DFT results

When the step in which adsorbed AlH(CH3)2 and adsorbed RhCl3 react to give adsorbed AlH(CH3)2Cl and adsorbed RhCl2 on Al/Rh-terminated RhAl(110) is calculated with harmonic transition-state theory on r2SCAN+rVV10//rev-vdW-DF2 (remark: the same calculation in rev-vdW-DF2 missed its lab check on barriers; a bond is so stretched that an adsorbate may be little more than its pieces; the saddle is only one stage's, and another may be higher; DFT didn't follow the whole path), the base-10 logarithm of the per-site forward rate constant in s⁻¹ at 200 °C and unit coverages is 9.4, the base-10 logarithm of the per-site forward rate constant in s⁻¹ at 300 °C and unit coverages is 9.9, the base-10 logarithm of the per-site forward rate constant in s⁻¹ at 400 °C and unit coverages is 10.2 and the common logarithm of the rate constant of the back reaction in s⁻¹ per site, at 300 °C and unit coverages is 2.7. When the aqueous conversion of [Sr(H2O)9]²⁺ (tricapped trigonal prismatic, singlet) to [Sr(H2O)8]²⁺ (square antiprismatic, singlet) (balanced with H2O(l)) is calculated with ωB97M-V/SMD//B3LYP-D4 with no outer waters (remark: not checked against measurements), the standard Gibbs free energy change at 25 °C is 1.1 kJ/mol. When the gas-phase dissociative ionization e⁻ + GeMe3I → GeMe3 + I⁺ + 2 e⁻ is calculated with ωB97M-V//ωB97X-D3(BJ) (remark: not checked against measurements), the thermochemical reaction threshold ΔE(0 K) is 13.44 eV. We ran PBEsol + Boltzmann transport with a constant mean free path on CaCd2 (Imma) (crystal structure from r²SCAN, cell edges a, b, c in order of increasing length) (remark: the same calculation in r2SCAN missed its lab check; a component's sign depends on the scattering that is assumed) and found that its ordinary Hall coefficient R0 at 295 K in a weak field parallel to a (negative for electron-like carriers) is 1.01 ×10⁻¹⁰ m³/C, its weak-field ordinary Hall coefficient at 295 K with the magnetic field along the b axis is -0.007 ×10⁻¹⁰ m³/C, its low-field ordinary Hall coeff. (295 K, B ∥ c, n-type negative) is -1.15 ×10⁻¹⁰ m³/C and its ordinary RH at 295 K (low-field limit, directional average, negative if electron-like) is -0.049 ×10⁻¹⁰ m³/C.